First-principles data

DFT-r2SCAN predicts that Au5 Ta1 (C2/m) has a V/N of 17.6 Å³/atom. DFT-r2SCAN gives Ga4 Ge2 La1 Rh1 (P4/mmm) (remark: metallic, and in good metals electrons carry most of the heat) a B/G ratio of 3.05, a longitudinal acoustic velocity of 4.30 km s⁻¹, a speed of sound (transverse waves) of 2.06 km s⁻¹, an average sound velocity of 2.31 km s⁻¹, a Debye temperature T<sub>D</sub> of 258 K and a minimum lattice thermal conductivity κ<sub>min</sub> of 0.66 W/m-K. DFT-r2SCAN gives Li8 O6 Ta1 (P-1) a mean net atomic charge of Li from Bader analysis of 0.88 e, a mean net atomic charge of Ta from Bader analysis of 2.49 e and a mean net atomic charge of O from Bader analysis of -1.58 e. DFT-r2SCAN gives Co9 Sc1 Ta2 (R-3m) a Sc spin moment magnitude (with SOC) of 0.33 μ_B and a total spin magnetic moment with spin-orbit coupling of 13.73 μB per formula unit. DFT-r2SCAN predicts that Mn1 Nb1 Ni14 (P4/mmm) has a mean Nb Bader volume of 12.0 Å3, a mean Mn Bader volume of 10.0 Å3 and a mean Ni Bader volume of 11.1 Å3. DFT-r2SCAN gives Ba1 In2 O4 (P2<sub>1</sub>/m) a B<sub>0</sub> of 110 GPa. r²SCAN+rVV10 predicts that hafnium tritelluride (Cmcm) has a λ<sub>dip</sub> (reflectance) of 450 nm and a reflectivity at the dip wavelength of 30 %. DFT-r2SCAN predicts that Al1 Ca6 Zn1 (I4/mmm) has a ΔH<sub>f</sub> of -0.12 eV/atom. DFT-r2SCAN gives Y2Au4ZnSi3 (P-4m2) a calculated E<sub>g</sub>^SOC of 0.00 eV. DFT-r2SCAN predicts that Ag6 Ca1 Ge2 (P4/mmm) has a principal EFG component V<sub>zz</sub> at the Ca site of 0.62 ×10²¹ V/m², an EFG asymmetry (Ca) of 0.00, an unsigned quadrupole coupling constant (QCC) of Ca of 0.609 MHz, a highest-frequency Ca NQR line of 0.131 MHz, a principal EFG component V<sub>zz</sub> at the Ge site of 5.49 ×10²¹ V/m² and an EFG asymmetry (Ge) of 0.00. r²SCAN+rVV10 shifted to the HSE06 gap predicts that Ga1 I4 K1 (P2<sub>1</sub>/c) has a n(589 nm) at 24° from the a axis of 2.01, a principal index of refraction at λ = 589 nm with vibration direction 17° from c of 2.03 and a refractive index at 589 nm for light polarized along b of 2.04. DFT-r2SCAN gives C<sub>26</sub>H<sub>12</sub>N<sub>4</sub>S<sub>2</sub> (P-1) a r2SCAN E<sub>g</sub> w/o SOC of 0.59 eV.